First-principles data

formula & case & functional & remark & transition-state energy (relative to the separated reactants) [eV] & shift of the transition-state energy by the inhibitor (inhibited less uninhibited surface, each at its best site) [eV] & reaction energy (from the separated reactants to the adsorbed products) [eV] & reaction energy (from the separated reactants to the separated products) [eV] \\
\hline
amorphous SiO$_{2}$ surface with an OH density of 4.1 nm⁻² & reaction O-H* + MoOCl4 → O-MoOCl3* + HCl at a full inhibitor layer of bis(dimethylamino)dimethylsilane (bound by SiMe2(NMe2)2 + H* → SiC4H12N* + C2H7N; 2.1 per nm²), less one molecule per cell,, 1.45 nm² cell & rev-vdW-DF2//r2SCAN+rVV10 & not checked against measurements; one patch of a glass that a learned potential made; the reference layer relaxed to a lower form; the slab has a lower form & 0.35 & 0.63 & -0.24 & 0.10 \\